Formula; Symmetry; Case; Functional; Computed direct gap Eg,dir [eV]
tetragonal scheelite BiVO4; I41/a; +2% uniaxial strain along [001], other dimensions held; evGW0@r2SCAN; 3.904